Simulation summary

| formula | symmetry | system | functional | result |
|---|---|---|---|---|
| Sc₃Hf₂AlRh₆ | Immm, orthorhombic | - | hybrid DFT (HSE06) | volume per atom 16.2 Å³ per atom |
| Ca₂La₄Pb₂ON | I4/mmm, tetragonal | in the Ca₂La₄Sn₂ON lattice | TPSS | density of states within about 0.2 eV of the Fermi energy 0.664 states/eV per atom |